Calculated properties

P in place of Al at the coincident-lattice interface between the Al-terminated (001) face of θ-CuAl2 and the N-terminated (0001) face of WC-type TaN, one solute atom per 1.08 nm², matched at 3:15 surface cells, rotated by 15°, TaN strained by 0.1% and -3.7%
functional: DFT (PBEsol)
remark: the same calculation in r2SCAN missed its lab check; an idealized interface, with no sites tried inside the TaN; may depend strongly on the coverage; the conductor would break within itself first; the fracture surfaces are metastable
Rice-Wang change in work of separation per solute atom, solute on the CuAl2 fracture surface (negative if embrittling): -0.83 eV